First-principles data

With a learned potential, on slabs that it relaxed and DFT didn't, we obtain for rhombohedral LaGaO3 (space group R-3c) an average surface energy of the equilibrium crystal shape from slabs relaxed with a machine-learned potential rather than DFT of 1.47 J/m², a surface area share of the dominant form in the equilibrium morphology (slabs relaxed by ML potential, not DFT) of 41 %, a flatness of the Wulff construction from slabs optimized with a machine-learned interatomic potential and not with DFT of 1, a Wulff shape elongation (MLIP-relaxed slabs, no DFT relaxation) of 1.02 and an ECS sphericity from MLFF-relaxed slabs without DFT relaxation of 0.95. Calculations on Ba3 Br2 Fe2 O5 (space group No. 199) with a learned potential, on slabs that it relaxed and DFT didn't yield an average surface energy of the equilibrium crystal shape from slabs relaxed with a machine-learned potential rather than DFT of 0.74 J/m², a surface area share of the dominant form in the equilibrium morphology (slabs relaxed by ML potential, not DFT) of 47 %, a flatness of the Wulff construction from slabs optimized with a machine-learned interatomic potential and not with DFT of 1, a Wulff shape elongation (MLIP-relaxed slabs, no DFT relaxation) of 1 and an ECS sphericity from MLFF-relaxed slabs without DFT relaxation of 0.96. With a learned potential, on slabs that it relaxed and DFT didn't, we obtain for Ca1 Fe4 Si2 (space group No. 136) an average surface energy of the equilibrium crystal shape from slabs relaxed with a machine-learned potential rather than DFT of 1.80 J/m², a surface area share of the dominant form in the equilibrium morphology (slabs relaxed by ML potential, not DFT) of 54 %, a flatness of the Wulff construction from slabs optimized with a machine-learned interatomic potential and not with DFT of 1, a Wulff shape elongation (MLIP-relaxed slabs, no DFT relaxation) of 1.04 and an ECS sphericity from MLFF-relaxed slabs without DFT relaxation of 0.96. With a learned potential, on slabs that it relaxed and DFT didn't, we obtain for Ba1 F1 S1 (space group No. 64) an average surface energy of the equilibrium crystal shape from slabs relaxed with a machine-learned potential rather than DFT of 0.59 J/m², a surface area share of the dominant form in the equilibrium morphology (slabs relaxed by ML potential, not DFT) of 60 %, a flatness of the Wulff construction from slabs optimized with a machine-learned interatomic potential and not with DFT of 1.15, a Wulff shape elongation (MLIP-relaxed slabs, no DFT relaxation) of 1 and an ECS sphericity from MLFF-relaxed slabs without DFT relaxation of 0.93. With a learned potential, on slabs that it relaxed and DFT didn't, we obtain for Cs5Y6CuSe12 (space group P321) an average surface energy of the equilibrium crystal shape from slabs relaxed with a machine-learned potential rather than DFT of 0.36 J/m², a surface area share of the dominant form in the equilibrium morphology (slabs relaxed by ML potential, not DFT) of 60 %, a flatness of the Wulff construction from slabs optimized with a machine-learned interatomic potential and not with DFT of 2.9, a Wulff shape elongation (MLIP-relaxed slabs, no DFT relaxation) of 1 and an ECS sphericity from MLFF-relaxed slabs without DFT relaxation of 0.76. Calculations on SrBi2O4 (space group P21/m) with a learned potential, on slabs that it relaxed and DFT didn't yield an average surface energy of the equilibrium crystal shape from slabs relaxed with a machine-learned potential rather than DFT of 0.33 J/m², a surface area share of the dominant form in the equilibrium morphology (slabs relaxed by ML potential, not DFT) of 52 %, a flatness of the Wulff construction from slabs optimized with a machine-learned interatomic potential and not with DFT of 1.94, a Wulff shape elongation (MLIP-relaxed slabs, no DFT relaxation) of 1.12 and an ECS sphericity from MLFF-relaxed slabs without DFT relaxation of 0.79. Calculations on Na2CaTaAs3 (space group Pnma) with a learned potential, on slabs that it relaxed and DFT didn't yield an average surface energy of the equilibrium crystal shape from slabs relaxed with a machine-learned potential rather than DFT of 0.52 J/m², a surface area share of the dominant form in the equilibrium morphology (slabs relaxed by ML potential, not DFT) of 47 %, a flatness of the Wulff construction from slabs optimized with a machine-learned interatomic potential and not with DFT of 1.49, a Wulff shape elongation (MLIP-relaxed slabs, no DFT relaxation) of 1.63 and an ECS sphericity from MLFF-relaxed slabs without DFT relaxation of 0.84. With a learned potential, on slabs that it relaxed and DFT didn't, we obtain for Cl1 Fe3 O8 Pb4 (space group No. 127) an average surface energy of the equilibrium crystal shape from slabs relaxed with a machine-learned potential rather than DFT of 0.71 J/m², a surface area share of the dominant form in the equilibrium morphology (slabs relaxed by ML potential, not DFT) of 39 %, a flatness of the Wulff construction from slabs optimized with a machine-learned interatomic potential and not with DFT of 1.72, a Wulff shape elongation (MLIP-relaxed slabs, no DFT relaxation) of 1 and an ECS sphericity from MLFF-relaxed slabs without DFT relaxation of 0.88. Calculations on BaBiO3 (space group P21/c) with a learned potential, on slabs that it relaxed and DFT didn't yield an average surface energy of the equilibrium crystal shape from slabs relaxed with a machine-learned potential rather than DFT of 0.59 J/m², a surface area share of the dominant form in the equilibrium morphology (slabs relaxed by ML potential, not DFT) of 29 %, a flatness of the Wulff construction from slabs optimized with a machine-learned interatomic potential and not with DFT of 1.21, a Wulff shape elongation (MLIP-relaxed slabs, no DFT relaxation) of 1.01 and an ECS sphericity from MLFF-relaxed slabs without DFT relaxation of 0.90. Calculations on MgTe (space group Pa-3) with a learned potential, on slabs that it relaxed and DFT didn't yield an average surface energy of the equilibrium crystal shape from slabs relaxed with a machine-learned potential rather than DFT of 0.43 J/m², a surface area share of the dominant form in the equilibrium morphology (slabs relaxed by ML potential, not DFT) of 56 %, a flatness of the Wulff construction from slabs optimized with a machine-learned interatomic potential and not with DFT of 1, a Wulff shape elongation (MLIP-relaxed slabs, no DFT relaxation) of 1 and an ECS sphericity from MLFF-relaxed slabs without DFT relaxation of 0.93. With a learned potential, on slabs that it relaxed and DFT didn't, we obtain for CaSc3SiAs (space group P4/nmm) an average surface energy of the equilibrium crystal shape from slabs relaxed with a machine-learned potential rather than DFT of 0.97 J/m², a surface area share of the dominant form in the equilibrium morphology (slabs relaxed by ML potential, not DFT) of 43 %, a flatness of the Wulff construction from slabs optimized with a machine-learned interatomic potential and not with DFT of 1.81, a Wulff shape elongation (MLIP-relaxed slabs, no DFT relaxation) of 1 and an ECS sphericity from MLFF-relaxed slabs without DFT relaxation of 0.87. With a learned potential, on slabs that it relaxed and DFT didn't, we obtain for Ba2 Cu19 Li10 (space group No. 187) an average surface energy of the equilibrium crystal shape from slabs relaxed with a machine-learned potential rather than DFT of 0.60 J/m², a surface area share of the dominant form in the equilibrium morphology (slabs relaxed by ML potential, not DFT) of 59 %, a flatness of the Wulff construction from slabs optimized with a machine-learned interatomic potential and not with DFT of 2.87, a Wulff shape elongation (MLIP-relaxed slabs, no DFT relaxation) of 1 and an ECS sphericity from MLFF-relaxed slabs without DFT relaxation of 0.77. With a learned potential, on slabs that it relaxed and DFT didn't, we obtain for Cs2 Te2 Zn1 (space group No. 72) an average surface energy of the equilibrium crystal shape from slabs relaxed with a machine-learned potential rather than DFT of 0.23 J/m², a surface area share of the dominant form in the equilibrium morphology (slabs relaxed by ML potential, not DFT) of 32 %, a flatness of the Wulff construction from slabs optimized with a machine-learned interatomic potential and not with DFT of 1.21, a Wulff shape elongation (MLIP-relaxed slabs, no DFT relaxation) of 1.49 and an ECS sphericity from MLFF-relaxed slabs without DFT relaxation of 0.88. Calculations on Pb6 Se16 Zr5 (space group No. 12) with a learned potential, on slabs that it relaxed and DFT didn't yield an average surface energy of the equilibrium crystal shape from slabs relaxed with a machine-learned potential rather than DFT of 0.34 J/m², a surface area share of the dominant form in the equilibrium morphology (slabs relaxed by ML potential, not DFT) of 54 %, a flatness of the Wulff construction from slabs optimized with a machine-learned interatomic potential and not with DFT of 2.49, a Wulff shape elongation (MLIP-relaxed slabs, no DFT relaxation) of 1.11 and an ECS sphericity from MLFF-relaxed slabs without DFT relaxation of 0.78. With a learned potential, on slabs that it relaxed and DFT didn't, we obtain for ordered Rb₁.₅Li₁.₅FeF₆ (space group No. 230) an average surface energy of the equilibrium crystal shape from slabs relaxed with a machine-learned potential rather than DFT of 0.39 J/m², a surface area share of the dominant form in the equilibrium morphology (slabs relaxed by ML potential, not DFT) of 97 %, a flatness of the Wulff construction from slabs optimized with a machine-learned interatomic potential and not with DFT of 1, a Wulff shape elongation (MLIP-relaxed slabs, no DFT relaxation) of 1 and an ECS sphericity from MLFF-relaxed slabs without DFT relaxation of 0.91. Calculations on Ge4 N16 Ti19 (space group No. 166) with a learned potential, on slabs that it relaxed and DFT didn't yield an average surface energy of the equilibrium crystal shape from slabs relaxed with a machine-learned potential rather than DFT of 1.98 J/m², a surface area share of the dominant form in the equilibrium morphology (slabs relaxed by ML potential, not DFT) of 41 %, a flatness of the Wulff construction from slabs optimized with a machine-learned interatomic potential and not with DFT of 1.9, a Wulff shape elongation (MLIP-relaxed slabs, no DFT relaxation) of 1 and an ECS sphericity from MLFF-relaxed slabs without DFT relaxation of 0.87. With a learned potential, on slabs that it relaxed and DFT didn't, we obtain for Fe4 Ni5 S4 (space group No. 87) an average surface energy of the equilibrium crystal shape from slabs relaxed with a machine-learned potential rather than DFT of 0.98 J/m², a surface area share of the dominant form in the equilibrium morphology (slabs relaxed by ML potential, not DFT) of 49 %, a flatness of the Wulff construction from slabs optimized with a machine-learned interatomic potential and not with DFT of 1, a Wulff shape elongation (MLIP-relaxed slabs, no DFT relaxation) of 1.38 and an ECS sphericity from MLFF-relaxed slabs without DFT relaxation of 0.91. With a learned potential, on slabs that it relaxed and DFT didn't, we obtain for F2 O1 Ru1 (space group No. 15) an average surface energy of the equilibrium crystal shape from slabs relaxed with a machine-learned potential rather than DFT of 1.12 J/m², a surface area share of the dominant form in the equilibrium morphology (slabs relaxed by ML potential, not DFT) of 23 %, a flatness of the Wulff construction from slabs optimized with a machine-learned interatomic potential and not with DFT of 1.09, a Wulff shape elongation (MLIP-relaxed slabs, no DFT relaxation) of 1.1 and an ECS sphericity from MLFF-relaxed slabs without DFT relaxation of 0.96. With a learned potential, on slabs that it relaxed and DFT didn't, we obtain for Ge1 O2 (space group No. 87) an average surface energy of the equilibrium crystal shape from slabs relaxed with a machine-learned potential rather than DFT of 1.04 J/m², a surface area share of the dominant form in the equilibrium morphology (slabs relaxed by ML potential, not DFT) of 72 %, a flatness of the Wulff construction from slabs optimized with a machine-learned interatomic potential and not with DFT of 1, a Wulff shape elongation (MLIP-relaxed slabs, no DFT relaxation) of 1.91 and an ECS sphericity from MLFF-relaxed slabs without DFT relaxation of 0.83. With a learned potential, on slabs that it relaxed and DFT didn't, we obtain for As1 Ca2 Mn1 N1 (space group No. 123) an average surface energy of the equilibrium crystal shape from slabs relaxed with a machine-learned potential rather than DFT of 1.03 J/m², a surface area share of the dominant form in the equilibrium morphology (slabs relaxed by ML potential, not DFT) of 43 %, a flatness of the Wulff construction from slabs optimized with a machine-learned interatomic potential and not with DFT of 1, a Wulff shape elongation (MLIP-relaxed slabs, no DFT relaxation) of 1.11 and an ECS sphericity from MLFF-relaxed slabs without DFT relaxation of 0.93. Calculations on Cl1 Ge1 Sc1 (space group No. 129) with a learned potential, on slabs that it relaxed and DFT didn't yield an average surface energy of the equilibrium crystal shape from slabs relaxed with a machine-learned potential rather than DFT of 0.56 J/m², a surface area share of the dominant form in the equilibrium morphology (slabs relaxed by ML potential, not DFT) of 54 %, a flatness of the Wulff construction from slabs optimized with a machine-learned interatomic potential and not with DFT of 2.65, a Wulff shape elongation (MLIP-relaxed slabs, no DFT relaxation) of 1 and an ECS sphericity from MLFF-relaxed slabs without DFT relaxation of 0.78. Calculations on ordered Cs₀.₅Rb₀.₅Zn₄SbTe₃O₁₆ (space group No. 2) with a learned potential, on slabs that it relaxed and DFT didn't yield an average surface energy of the equilibrium crystal shape from slabs relaxed with a machine-learned potential rather than DFT of 0.60 J/m², a surface area share of the dominant form in the equilibrium morphology (slabs relaxed by ML potential, not DFT) of 37 %, a flatness of the Wulff construction from slabs optimized with a machine-learned interatomic potential and not with DFT of 1.29, a Wulff shape elongation (MLIP-relaxed slabs, no DFT relaxation) of 2.11 and an ECS sphericity from MLFF-relaxed slabs without DFT relaxation of 0.82. Calculations on Hf2 Te1 (space group No. 194) (face: (0 0 1)) with a learned potential, on slabs that it relaxed and DFT didn't yield an average surface energy of the equilibrium crystal shape from slabs relaxed with a machine-learned potential rather than DFT of 1.47 J/m², a surface area share of the dominant form in the equilibrium morphology (slabs relaxed by ML potential, not DFT) of 47 %, a flatness of the Wulff construction from slabs optimized with a machine-learned interatomic potential and not with DFT of 1, a Wulff shape elongation (MLIP-relaxed slabs, no DFT relaxation) of 1, an ECS sphericity from MLFF-relaxed slabs without DFT relaxation of 0.96 and an A({001})/A_total in the Wulff construction (slabs relaxed by MLIP only, not DFT) of 17 %. Calculations on Ge1 Hf1 Te1 (space group No. 129) with a learned potential, on slabs that it relaxed and DFT didn't yield an average surface energy of the equilibrium crystal shape from slabs relaxed with a machine-learned potential rather than DFT of 0.53 J/m², a surface area share of the dominant form in the equilibrium morphology (slabs relaxed by ML potential, not DFT) of 70 %, a flatness of the Wulff construction from slabs optimized with a machine-learned interatomic potential and not with DFT of 5.4, a Wulff shape elongation (MLIP-relaxed slabs, no DFT relaxation) of 1 and an ECS sphericity from MLFF-relaxed slabs without DFT relaxation of 0.61.